4H-SiC, B<sub>C</sub>–Sc<sub>Si</sub> complex, 4H polytype, charge -1, spin 1/2, on the hexagonal site of C and the quasi-cubic site of Si, about Cs symmetry, nucleus: Si with 3 C at 1.88 to 1.89 Å and 1 B at 1.91 Å, 1.91 Å from the atom with the most spin; DFT-HSE06 (remark: the isotropic part lacks core polarization); isotropic ²⁹Si hyperfine coupling a 30.0 MHz; axial ²⁹Si hyperfine coupling b (A∥ = a + 2b) -2.40 MHz